Calculated properties

## digallium pentatelluride [I4/m, No. 87]
HSE06 hybrid DFT results
E_form: -0.31 eV atom⁻¹

## Ca₂Sn₂As₃P [C2, No. 5]
r2SCAN+rVV10 results
E_form: -0.61 eV atom⁻¹

## Ta₂Te [P2₁/m, No. 11]
r2SCAN meta-GGA results
E_form: 0.00 eV atom⁻¹

## Y3Rh2Si3 [Cmcm]
r2SCAN meta-GGA results
E_form: -1.06 eV atom⁻¹

## In₃GaSb₄ [I4̄2m, No. 121]
r2SCAN+rVV10 results
E_form: -0.20 eV atom⁻¹

## La₄Ti₃O₁₂ [R3̄, No. 148]
HSE06 hybrid DFT results
E_form: -3.48 eV atom⁻¹

## Ti4SiN2 [Cmcm]
r2SCANh results
E_form: -1.46 eV atom⁻¹

## LuWO₄ [P2/c, No. 13]
r2SCAN meta-GGA results
E_form: -2.92 eV atom⁻¹

## Sr₂ZnGe₂O₇ melilite
r2SCAN+rVV10 results
E_form: -2.44 eV atom⁻¹

## Cu₄InSn [F4̄3m, No. 216], no spin
r2SCAN meta-GGA results
E_form: 0.04 eV atom⁻¹

## SbS₂ [C2/m, No. 12]
r2SCAN+D4 results
E_form: -0.25 eV atom⁻¹

## LiZn₇Ni₈O₁₆ [R3̄m, No. 166]
r2SCAN+U results
E_form: -1.42 eV atom⁻¹

## Mg₆AgIn₃ [P2₁/m, No. 11]
r2SCAN meta-GGA results
E_form: -0.11 eV atom⁻¹

## ThCo2Al5 [Immm]
r2SCAN meta-GGA results
E_form: -0.49 eV atom⁻¹

## MgZn2S3 [Imm2]
HSE06 hybrid DFT results
E_form: -1.16 eV atom⁻¹

## Li4Mn3OF11 [P1]
r2SCAN+U results
E_form: -2.87 eV atom⁻¹